Simulation summary

formula, symmetry, method, energy of mixing from AgCl and AgBr in the Fm-3m structure [meV/atom]
Ag4BrCl3, Pm-3m, optB88-vdW, 5.750